{"compound": "gas-phase reaction Ir(thd)(chd) + H2 → IrH(chd) + Hthd", "system": "chd: 1,3-cyclohexadiene, thd: 2,2,6,6-tetramethyl-3,5-heptanedionato", "method": "ωB97M-V//PBE0-D3(BJ)", "remark": "not checked against measurements; the saddle lies below the separated products; oxidative addition wasn't searched", "one-step barrier height in enthalpy at 298 K with respect to the free reactants [kJ mol⁻¹]": 107.8, "one-step Gibbs activation energy at 298 K and 1 bar with respect to the free reactants [kJ mol⁻¹]": 138, "one-step Gibbs activation energy at 500 K and 1 bar with respect to the free reactants [kJ mol⁻¹]": 160, "one-step Gibbs activation energy at 700 K and 1 bar with respect to the free reactants [kJ mol⁻¹]": 184}
{"compound": "gas-phase reaction RhHF2 → RhF + HF", "method": "ωB97M-V//PBE0-D3(BJ)", "remark": "not checked against measurements; unsure, as CCSD(T) disagrees", "ΔH‡ (298 K), one step [kJ mol⁻¹]": 73.6, "one-step free-energy barrier, ΔG‡, at T = 298 K and p = 1 bar [kJ mol⁻¹]": 73, "one-step free-energy barrier, ΔG‡, at T = 500 K and p = 1 bar [kJ mol⁻¹]": 72, "one-step free-energy barrier, ΔG‡, at T = 700 K and p = 1 bar [kJ mol⁻¹]": 73}
{"compound": "gas-phase reaction Al(CH3)2Cp → Al(cyclo[CCHCHCHCH])(CH3) + CH4", "method": "ωB97M-V//PBE0-D3(BJ)", "remark": "this method missed its lab check on main-group barriers", "enthalpy of activation at 298 K for a single step [kJ mol⁻¹]": 279.5}
{"compound": "the gas-phase reaction SbH2(NMe2) → SbH3 + MeN=CH2", "method": "ωB97M(2)//PBE0-D3(BJ)", "remark": "not checked against measurements", "ΔH‡ (298 K), one step [kJ mol⁻¹]": 292.5}
{"compound": "gas-phase reaction RuO4 + SiF(OSiH3)3 → RuO3(OSi(OSiH3)3)F", "system": "second reactant: a molecular model of a fluoride; surface modeled: silica", "method": "PW6B95-D3(BJ)//ωB97X-D3(BJ)", "remark": "not checked against measurements; the saddle lies below the product; a lower saddle may exist", "ΔH‡(298 K) relative to separated reactants on the singlet surface [kJ mol⁻¹]": 127.5}
{"compound": "gas-phase reaction Mo(OtBu)6 → Mo(OH)(OtBu)5 + Me2C=CH2", "method": "r2SCAN-D4//PBE0-D3(BJ)", "remark": "not checked against measurements", "ΔH‡ (298 K), one step [kJ mol⁻¹]": 174.8}
{"compound": "gas-phase reaction MoOCl4 + Si(NH2)(OSiH3)3 → MoO(NH2)Cl3 + SiCl(OSiH3)3", "system": "second reactant: a molecular model of an amino group on oxide; surface modeled: silicon oxynitride", "method": "PBE0-D3(BJ)//ωB97X-D3(BJ)", "remark": "not checked against measurements", "ΔH‡(298 K) relative to separated reactants on the singlet surface [kJ mol⁻¹]": 12.5}
{"compound": "gas-phase reaction TiCl3(OiPr) → TiCl3(OH) + propene", "method": "PBE0-D3(BJ)", "remark": "not checked against measurements", "ΔH‡ (298 K), one step [kJ mol⁻¹]": 198.2, "entropy of activation at 298 K and 1 bar (one step) [J/(mol K)]": 9}
{"compound": "homogeneous gas reaction in which SiH2I2 and SiH3N(CH3)2 swap ligands to yield SiHI2N(CH3)2 and SiH4", "method": "CCSD(T)//ωB97X-D3(BJ)", "remark": "not checked against measurements; part of the path wasn't followed, so the barrier may be higher; its basis overbinds saddles with such heavy atoms, so the barrier is probably too low", "ΔH‡(298 K) relative to separated reactants on the singlet surface [kJ mol⁻¹]": 68.8}
{"compound": "gas-phase reaction MoOCl4 + SiH3OH → MoO(OSiH3)Cl3 + HCl", "system": "second reactant: a molecular model of a lone silanol, in its smallest model; surface modeled: silica", "method": "PBE0-D3(BJ)//ωB97X-D3(BJ)", "remark": "not checked against measurements", "ΔH‡(298 K) relative to separated reactants on the singlet surface [kJ mol⁻¹]": 9.8}
{"compound": "gas-phase abstraction reaction of H atoms with NbF5 to give NbF4 and HF", "method": "CCSD(T)//ωB97X-D3(BJ)", "remark": "the same calculation in ωB97M-V missed its lab check on activation energies; its basis overbinds saddles with such heavy atoms, so the barrier is probably too low", "enthalpy of activation at 298 K (doublet pathway, from separated reactants) [kJ mol⁻¹]": 64.8}
{"compound": "gas-phase reaction AlEt2Cl + H2O → AlEtCl(OH) + C2H6", "method": "r2SCAN-D4//PBE0-D3(BJ)", "remark": "not checked against measurements; the reactants first form a complex; the barrier from the reactants' complex may be much higher", "one-step barrier height in enthalpy at 298 K with respect to the free reactants [kJ mol⁻¹]": -34.0}
{"compound": "gas-phase reaction AlEt3 + H2S → AlEt2(SH) + C2H6", "method": "ωB97M-V//PBE0-D3(BJ)", "remark": "not checked against measurements; the barrier from the reactants' complex may be much higher", "one-step barrier height in enthalpy at 298 K with respect to the free reactants [kJ mol⁻¹]": 12.5, "one-step Gibbs activation energy at 298 K and 1 bar with respect to the free reactants [kJ mol⁻¹]": 61, "one-step Gibbs activation energy at 500 K and 1 bar with respect to the free reactants [kJ mol⁻¹]": 93, "one-step Gibbs activation energy at 700 K and 1 bar with respect to the free reactants [kJ mol⁻¹]": 124}
{"compound": "gas-phase reaction ZnCl(NiPr2) → ZnCl(NHiPr) + propene", "method": "r2SCAN-D4//PBE0-D3(BJ)", "remark": "not checked against measurements", "ΔH‡ (298 K), one step [kJ mol⁻¹]": 250.8}
{"compound": "MoCl5 + SiHCl3 → Mo(SiCl3)Cl4 + HCl (silylation, gas phase)", "method": "PBE0-D3(BJ)//ωB97X-D3(BJ)", "remark": "not checked against measurements", "enthalpy of activation at 298 K (doublet pathway, from separated reactants) [kJ mol⁻¹]": 91.0}
{"compound": "gas-phase reaction SiH3(NsBu2) + HF → SiH3F + HNsBu2", "method": "ωB97M-V//PBE0-D3(BJ)", "remark": "not checked against measurements; the barrier from the reactants' complex may be much higher", "one-step barrier height in enthalpy at 298 K with respect to the free reactants [kJ mol⁻¹]": 3.0, "one-step Gibbs activation energy at 298 K and 1 bar with respect to the free reactants [kJ mol⁻¹]": 53, "one-step Gibbs activation energy at 500 K and 1 bar with respect to the free reactants [kJ mol⁻¹]": 86, "one-step Gibbs activation energy at 700 K and 1 bar with respect to the free reactants [kJ mol⁻¹]": 120}
{"compound": "reaction of MoF6 with HI to form MoF5I and HF in the gas phase", "method": "CCSD(T)//ωB97X-D3(BJ)", "remark": "the same calculation in ωB97M-V missed its lab check on activation energies; its basis overbinds saddles with such heavy atoms, so the barrier is probably too low", "ΔH‡(298 K) relative to separated reactants on the singlet surface [kJ mol⁻¹]": 104.6}
{"compound": "the gas-phase reaction Si(CH3)3(OH) → Si(CH3)2(O) + CH4", "method": "PBE0-D3(BJ)", "remark": "the same calculation in ωB97M-V missed its lab check on main-group barriers", "enthalpy of activation at 298 K for a single step [kJ mol⁻¹]": 251.8, "activation entropy at 298 K and 1 bar (one step) [J/(mol K)]": -1}
{"compound": "gas-phase reaction MoI4 + H2 → MoHI3 + HI", "method": "PBE0-D3(BJ)", "remark": "not checked against measurements; the saddle lies below the separated products; oxidative addition wasn't searched", "one-step barrier height in enthalpy at 298 K with respect to the free reactants [kJ mol⁻¹]": 116.4, "activation entropy ΔS‡ at 298 K and 1 bar, elementary step, referenced to the isolated reactants [J/(mol K)]": -98}
{"compound": "gas-phase reaction Ge(OtBu)4 + NH3 → Ge(NH2)(OtBu)3 + tBuOH", "method": "ωB97M-V//PBE0-D3(BJ)", "remark": "not checked against measurements; the barrier from the reactants' complex may be much higher", "one-step barrier height in enthalpy at 298 K with respect to the free reactants [kJ mol⁻¹]": 111.3, "one-step Gibbs activation energy at 298 K and 1 bar with respect to the free reactants [kJ mol⁻¹]": 158, "one-step Gibbs activation energy at 500 K and 1 bar with respect to the free reactants [kJ mol⁻¹]": 189, "one-step Gibbs activation energy at 700 K and 1 bar with respect to the free reactants [kJ mol⁻¹]": 219}
{"compound": "the gas-phase reaction cyclo[CH2CHCHCH2CHCHCHCH] → cyclo[CHCHCHCHCHCHCHCH] + H2", "method": "ωB97M(2)//PBE0-D3(BJ)", "remark": "the same calculation in ωB97M-V missed its lab check on main-group barriers", "enthalpy of activation at 298 K for a single step [kJ mol⁻¹]": 304.2}
{"compound": "the gas-phase reaction Ir(thd)(CO)2 + H2 → IrH(CO)2 + Hthd", "system": "thd: 2,2,6,6-tetramethyl-3,5-heptanedionato", "method": "ωB97M(2)//PBE0-D3(BJ)", "remark": "not checked against measurements; the saddle lies below the separated products; oxidative addition wasn't searched", "one-step barrier height in enthalpy at 298 K with respect to the free reactants [kJ mol⁻¹]": 137.3}
{"compound": "gas-phase oxidative addition Ru(cymene) + HI → RuH(cymene)I", "system": "cymene: p-cymene", "method": "PW6B95-D3(BJ)//ωB97X-D3(BJ) (ωB97X-V for some structures)", "remark": "the same calculation in ωB97M-V missed its lab check on activation energies", "TS enthalpy relative to isolated reactants (triplet surface, T = 298 K) [kJ mol⁻¹]": -66.5}
{"compound": "gas-phase reaction Li(NMe2) → LiH + MeN=CH2", "method": "PBE0-D3(BJ)", "remark": "not checked against measurements; the saddle lies below the separated products", "ΔH‡ (298 K), one step [kJ mol⁻¹]": 93.1, "entropy of activation at 298 K and 1 bar (one step) [J/(mol K)]": 9}
{"compound": "gas-phase reaction SnMe(NMe2)3 + HF → SnMeF(NMe2)2 + HNMe2", "method": "CCSD(T)//PBE0-D3(BJ)", "remark": "not checked against measurements; the reactants first form a complex; the barrier from the reactants' complex may be much higher", "one-step barrier height in enthalpy at 298 K with respect to the free reactants [kJ mol⁻¹]": -52.4}
{"compound": "gas-phase reaction AsH2I → AsH + HI", "method": "r2SCAN-D4//ωB97M-V", "remark": "not checked against measurements; the saddle lies below the separated products; the products need a change of spin", "ΔH‡ (298 K), one step [kJ mol⁻¹]": 198.0}
{"compound": "the gas-phase reaction Ni(Me-amd)2 → NiH(Me-amd) + CH3NC(CH3)NCH2", "system": "Me-amd: N,N'-dimethylacetamidinate", "method": "rev-vdW-DF2//ωB97M-V", "remark": "the same calculation in ωB97M-V missed its lab check on main-group barriers; the saddle lies below the separated products; a bond opens before this saddle, over an unknown barrier; the products need a change of spin", "enthalpy of activation at 298 K for a single step [kJ mol⁻¹]": 100.6}
{"compound": "gas-phase reaction Hf(CH3O)3Cp + Si(OH)(NH2)3 → Hf(OSi(NH2)3)(CH3O)3 + CpH", "system": "second reactant: a molecular model of a silanol on nitride; surface modeled: silicon nitride", "method": "ωB97M-V//ωB97X-D3(BJ)", "remark": "not checked against measurements; another of the model's groups binds in the highest saddle, which may lie too low", "ΔH‡(298 K) relative to separated reactants on the singlet surface [kJ mol⁻¹]": 9.3}
{"compound": "abstraction IrH(CO)4(g) + CH3(g) → Ir(CO)4(g) + CH4(g)", "method": "PW6B95-D3(BJ)//ωB97X-D3(BJ)", "remark": "the same calculation in ωB97M-V missed its lab check on activation energies; strong spin-orbit coupling is left out", "enthalpy of activation at 298 K (doublet pathway, from separated reactants) [kJ mol⁻¹]": -0.4}
{"compound": "gas-phase reaction Ti(iBu)Cl3 → TiHCl3 + Me2C=CH2", "method": "r2SCAN-D4//PBE0-D3(BJ)", "remark": "not checked against measurements; the saddle lies below the separated products", "ΔH‡ (298 K), one step [kJ mol⁻¹]": 111.6}
{"compound": "reaction of In(CH3)3 with CH3OH to form In(CH3O)(CH3)2 and CH4 in the gas phase", "method": "CCSD(T)//ωB97X-D3(BJ)", "remark": "the same calculation in ωB97M-V missed its lab check on activation energies; its basis overbinds saddles with such heavy atoms, so the barrier is probably too low", "ΔH‡(298 K) relative to separated reactants on the singlet surface [kJ mol⁻¹]": 27.0}
{"compound": "the gas-phase reaction Sb(SiMe3)3 + NH3 → Sb(SiMe3)2(NH2) + SiHMe3", "method": "PBE0-D3(BJ)", "remark": "not checked against measurements; the barrier from the reactants' complex may be much higher", "one-step barrier height in enthalpy at 298 K with respect to the free reactants [kJ mol⁻¹]": 223.9, "activation entropy ΔS‡ at 298 K and 1 bar, elementary step, referenced to the isolated reactants [J/(mol K)]": -135}